First-principles data

[SevenNet-0 (machine-learned potential)] Sc8Fe3RuPd4 [I4/mmm]: shear modulus (Hill average) = 16.43 GPa, Young's modulus (Hill average) = 47.19 GPa, highest zone-centre vibration of the computed cell = 258.3 cm⁻¹, energy of mixing from Sc2RuPd and Sc2FePd in the P4/mmm structure = -0.652 meV/atom, Poisson's ratio (Hill average) = 0.436, longitudinal speed of sound in a polycrystal = 4.711 km/s
[SevenNet-0+D3(BJ) (machine-learned potential)] LaSbO4 [C2/c]: shear modulus (Hill average) = 58.68 GPa, Young's modulus (Hill average) = 152.5 GPa, highest zone-centre vibration of the computed cell = 683.8 cm⁻¹, Poisson's ratio (Hill average) = 0.299, longitudinal speed of sound in a polycrystal = 5.651 km/s, transverse speed of sound in a polycrystal = 3.025 km/s
[MACE-MPA-0 (machine-learned potential)] Cu2HgSiS4 [I-42m]: shear modulus (Hill average) = 24.28 GPa, Young's modulus (Hill average) = 65.26 GPa, elastic constant C11 = 95.21 GPa, elastic constant C12 = 65.74 GPa, elastic constant C13 = 58.75 GPa, elastic constant C33 = 78.36 GPa
[MACE-MPA-0 (machine-learned potential)] MnSn4Te5 [I4]: shear modulus (Hill average) = 18.53 GPa, Young's modulus (Hill average) = 47.15 GPa, elastic constant C11 = 88.75 GPa, elastic constant C12 = 22.31 GPa, elastic constant C13 = 10.08 GPa, elastic constant C33 = 58.32 GPa
[SevenNet-0 (machine-learned potential)] Nb3Rh7 [C2/m]: shear modulus (Hill average) = 42.03 GPa, Young's modulus (Hill average) = 118.9 GPa, Poisson's ratio (Hill average) = 0.414, longitudinal speed of sound in a polycrystal = 5.137 km/s, transverse speed of sound in a polycrystal = 1.967 km/s, elastic Debye temperature = 267.7 K
[PET-OMat-S (machine-learned potential)] Mg6SSe5 [C2/m]: shear modulus (Hill average) = 42.55 GPa, Young's modulus (Hill average) = 104.7 GPa, Poisson's ratio (Hill average) = 0.230, longitudinal speed of sound in a polycrystal = 5.585 km/s, transverse speed of sound in a polycrystal = 3.308 km/s, elastic Debye temperature = 399.3 K
[PET-OMat-S (machine-learned potential)] La5YP2As4 [C2/m]: shear modulus (Hill average) = 38.71 GPa, Young's modulus (Hill average) = 97.46 GPa, highest zone-centre vibration of the computed cell = 238.3 cm⁻¹, energy of mixing from La3PAs2 and Y3PAs2 in the Immm structure = 11.33 meV/atom, Poisson's ratio (Hill average) = 0.259, longitudinal speed of sound in a polycrystal = 4.603 km/s
[DFT-HSE06] NaBaSrO6At [F-43m]: shear modulus (Hill average) = 34.18 GPa, Young's modulus (Hill average) = 89.91 GPa, Poisson's ratio (Hill average) = 0.315, longitudinal speed of sound in a polycrystal = 4.517 km/s, transverse speed of sound in a polycrystal = 2.347 km/s, elastic Debye temperature = 318.3 K
[DFT-HSE06] CaPt3Al2 [P6/mmm]: shear modulus (Hill average) = 78.77 GPa, Young's modulus (Hill average) = 199.9 GPa, elastic constant C11 = 245.3 GPa, elastic constant C12 = 69.16 GPa, elastic constant C13 = 99.58 GPa, elastic constant C33 = 278.1 GPa
[PET-OMAD-S (machine-learned potential)] ordered TiV2Mo0.5W0.5Si2 [Cm]: shear modulus (Hill average) = 49.50 GPa, Young's modulus (Hill average) = 135.7 GPa, highest zone-centre vibration of the computed cell = 408.9 cm⁻¹, energy of mixing from TiV2WSi2 and TiV2MoSi2 in the Amm2 structure = -0.091 meV/atom, Poisson's ratio (Hill average) = 0.370, longitudinal speed of sound in a polycrystal = 5.876 km/s
[DFT (LDA)] CsTlSe2 [I4/mcm]: shear modulus (Hill average) = 12.66 GPa, Young's modulus (Hill average) = 32.43 GPa, elastic constant C11 = 41.91 GPa, elastic constant C12 = 13.42 GPa, elastic constant C13 = 12.10 GPa, elastic constant C33 = 67.24 GPa
[PET-OMat-S (machine-learned potential)] Fe3RhCo2 [P4/mmm]: shear modulus (Hill average) = 69.28 GPa, Young's modulus (Hill average) = 183.3 GPa, elastic constant C11 = 222.3 GPa, elastic constant C12 = 145.4 GPa, elastic constant C13 = 151.4 GPa, elastic constant C33 = 212.5 GPa
[PET-OMat-S (machine-learned potential)] CuAl2AsSe2 [I-4m2]: shear modulus (Hill average) = 31.86 GPa, Young's modulus (Hill average) = 82.17 GPa, elastic constant C11 = 116.6 GPa, elastic constant C12 = 29.57 GPa, elastic constant C13 = 50.59 GPa, elastic constant C33 = 91.38 GPa
[SevenNet-l3i5 (machine-learned potential)] MnFe2Co [P-6m2]: shear modulus (Hill average) = 101.0 GPa, Young's modulus (Hill average) = 227.6 GPa, elastic constant C11 = 219.6 GPa, elastic constant C12 = 29.23 GPa, elastic constant C13 = 5.66 GPa, elastic constant C33 = 424.7 GPa
[MACE-MPA-0+D3(BJ) (machine-learned potential)] CdMgZn4O6 [Cm]: shear modulus (Hill average) = 33.34 GPa, Young's modulus (Hill average) = 91.78 GPa, highest zone-centre vibration of the computed cell = 569.4 cm⁻¹, energy of mixing from CdZn5O6 and CdMg5O6 in the Cm structure = -0.587 meV/atom, Poisson's ratio (Hill average) = 0.377, longitudinal speed of sound in a polycrystal = 5.601 km/s
[SevenNet-0 (machine-learned potential)] La2AgAs2S [C2/m]: shear modulus (Hill average) = 19.68 GPa, Young's modulus (Hill average) = 53.00 GPa, highest zone-centre vibration of the computed cell = 251.4 cm⁻¹, Poisson's ratio (Hill average) = 0.347, longitudinal speed of sound in a polycrystal = 3.715 km/s, transverse speed of sound in a polycrystal = 1.799 km/s
[SevenNet-l3i5 (machine-learned potential)] PdNi4 [I4/m]: shear modulus (Hill average) = 60.29 GPa, Young's modulus (Hill average) = 163.6 GPa, elastic constant C11 = 257.0 GPa, elastic constant C12 = 143.3 GPa, elastic constant C13 = 167.2 GPa, elastic constant C33 = 238.1 GPa
[SevenNet-l3i5 (machine-learned potential)] HgTlInPbBr4 [Cm] (remark: doubtful: it relaxed to a cell whose proportions differ from the given one's by over 8%): shear modulus (Hill average) = 3.00 GPa, Young's modulus (Hill average) = 6.75 GPa, highest zone-centre vibration of the computed cell = 111.4 cm⁻¹, energy of mixing from HgTl2PbBr4 and HgIn2PbBr4 in the C2/m structure = 0.036 meV/atom, Poisson's ratio (Hill average) = 0.123, longitudinal speed of sound in a polycrystal = 1.127 km/s
[SevenNet-0 (machine-learned potential)] Rb2OsO2F4 [C2/m]: shear modulus (Hill average) = 10.34 GPa, Young's modulus (Hill average) = 27.01 GPa, highest zone-centre vibration of the computed cell = 903.1 cm⁻¹, Poisson's ratio (Hill average) = 0.307, longitudinal speed of sound in a polycrystal = 2.710 km/s, transverse speed of sound in a polycrystal = 1.431 km/s
[PET-OMat-S (machine-learned potential)] CoPt2Ni [I4/mmm]: shear modulus (Hill average) = 93.91 GPa, Young's modulus (Hill average) = 241.7 GPa, elastic constant C11 = 283.6 GPa, elastic constant C12 = 155.5 GPa, elastic constant C13 = 142.7 GPa, elastic constant C33 = 257.6 GPa
[PET-OMat-S (machine-learned potential)] GaAlTe3 [Cc]: shear modulus (Hill average) = 15.63 GPa, Young's modulus (Hill average) = 38.00 GPa, Poisson's ratio (Hill average) = 0.216, longitudinal speed of sound in a polycrystal = 2.994 km/s, transverse speed of sound in a polycrystal = 1.803 km/s, elastic Debye temperature = 184.8 K
[PET-OMat-S (machine-learned potential)] LuPd2Au2 [C2/m]: shear modulus (Hill average) = 37.34 GPa, Young's modulus (Hill average) = 101.9 GPa, highest zone-centre vibration of the computed cell = 136.7 cm⁻¹, energy of mixing from LuPd4 and LuAu4 in the I4/m structure = -28.79 meV/atom, Poisson's ratio (Hill average) = 0.364, longitudinal speed of sound in a polycrystal = 3.470 km/s
[PET-OMat-S (machine-learned potential)] Sr2Ni4MgZn5 [Cmmm]: shear modulus (Hill average) = 34.08 GPa, Young's modulus (Hill average) = 88.15 GPa, highest zone-centre vibration of the computed cell = 308.4 cm⁻¹, energy of mixing from SrNi2Zn3 and SrNi2Mg3 in the P6/mmm structure = -0.778 meV/atom, Poisson's ratio (Hill average) = 0.293, longitudinal speed of sound in a polycrystal = 4.392 km/s
[MACE-MPA-0 (machine-learned potential)] In5AlP2As4 [P3m1]: shear modulus (Hill average) = 25.30 GPa, Young's modulus (Hill average) = 66.52 GPa, elastic constant C11 = 93.90 GPa, elastic constant C12 = 49.52 GPa, elastic constant C13 = 33.88 GPa, elastic constant C33 = 116.6 GPa
[PET-OMat-S (machine-learned potential)] ordered Ta2.75Nb0.25Se12I [P2]: shear modulus (Hill average) = 5.58 GPa, Young's modulus (Hill average) = 14.73 GPa, highest zone-centre vibration of the computed cell = 303.1 cm⁻¹, Poisson's ratio (Hill average) = 0.321, longitudinal speed of sound in a polycrystal = 1.929 km/s, transverse speed of sound in a polycrystal = 0.991 km/s
[r2SCAN+rVV10] InSbTe2 [P21/m]: shear modulus (Hill average) = 13.70 GPa, Young's modulus (Hill average) = 36.38 GPa, Poisson's ratio (Hill average) = 0.328
[DFT-PBEsol] SrRu2O6 [P63/mcm]: shear modulus (Hill average) = 34.68 GPa, Young's modulus (Hill average) = 93.36 GPa, elastic constant C11 = 206.0 GPa, elastic constant C12 = 135.1 GPa, elastic constant C13 = 58.66 GPa, elastic constant C33 = 100.3 GPa
[DFT-HSE06] Mg2GaPN4 [Pmn21]: shear modulus (Hill average) = 92.27 GPa, Young's modulus (Hill average) = 235.1 GPa, Poisson's ratio (Hill average) = 0.274, longitudinal speed of sound in a polycrystal = 8.729 km/s, transverse speed of sound in a polycrystal = 4.868 km/s, elastic Debye temperature = 726.8 K
[PET-OMat-S (machine-learned potential)] Li3TiCo8Si4 [Pm-3m]: shear modulus (Hill average) = 114.9 GPa, Young's modulus (Hill average) = 283.9 GPa, highest zone-centre vibration of the computed cell = 521.4 cm⁻¹, energy of mixing from TiCo2Si and LiCo2Si in the Fm-3m structure = -26.18 meV/atom, Poisson's ratio (Hill average) = 0.235, longitudinal speed of sound in a polycrystal = 7.205 km/s
[PET-OMat-S (machine-learned potential)] Ir12Ni3Ru [Immm]: shear modulus (Hill average) = 164.4 GPa, Young's modulus (Hill average) = 418.1 GPa, highest zone-centre vibration of the computed cell = 222.5 cm⁻¹, energy of mixing from Ir3Ni and Ir3Ru in the I4/mmm structure = 7.964 meV/atom, Poisson's ratio (Hill average) = 0.271, longitudinal speed of sound in a polycrystal = 5.205 km/s
[PET-OMat-S (machine-learned potential)] VNi [P4/nmm]: shear modulus (Hill average) = 66.22 GPa, Young's modulus (Hill average) = 178.8 GPa, elastic constant C11 = 245.6 GPa, elastic constant C12 = 207.1 GPa, elastic constant C13 = 145.8 GPa, elastic constant C33 = 297.8 GPa
[PET-OMAD-S (machine-learned potential)] TaWAs2 [Amm2]: shear modulus (Hill average) = 73.98 GPa, Young's modulus (Hill average) = 196.2 GPa, highest zone-centre vibration of the computed cell = 280.8 cm⁻¹, energy of mixing from WAs and TaAs in the Cmcm structure = 11.02 meV/atom, Poisson's ratio (Hill average) = 0.326, longitudinal speed of sound in a polycrystal = 4.660 km/s